1. SnLiSr (space group P-6m2): MACE-MPA-0 (machine-learned potential) C44 16.75 GPa, Poisson's ratio (Voigt–Reuss–Hill average) 0.190, v_L (polycrystal) 3.655 km/s, isotropic aggregate V_S 2.260 km/s, elastic-constant Debye temperature T_D 242.6 K